Formula  Space group  Functional  ΔH<sub>f</sub> [eV atom⁻¹]
Bi2CuAlS5  P21/m  r²SCAN+rVV10  -0.58
Mn<sub>5</sub>O<sub>8</sub>  P4<sub>3</sub>32, no. 212  r²SCAN+U  -1.93
SrCuS<sub>2</sub>O<sub>6</sub>  P2<sub>1</sub>, no. 4  HSE06  -1.73
CuGe3  P-3m1  r2SCAN  0.02
CoSb<sub>2</sub>Te<sub>5</sub>  P-3, no. 147  r²SCAN+rVV10  -0.11
BaMo<sub>2</sub>O<sub>6</sub>  P-1, no. 2  r2SCAN  -2.48
Mg7Ni2Mn7O16  P-42m  r²SCAN+U  -2.33
ScMgNi<sub>5</sub>  R3, no. 146  r2SCAN  -0.30
K<sub>2</sub>VO(SeO<sub>4</sub>)<sub>2</sub>  Cc, no. 9  r2SCAN  -1.52
BiTiSiO5  P-1  r²SCAN+U+rVV10  -2.64
CrRh3O6  P2/c  r²SCAN+U  -1.32
CrMnAsF  P2<sub>1</sub>/m, no. 11  r²SCAN+rVV10  -1.25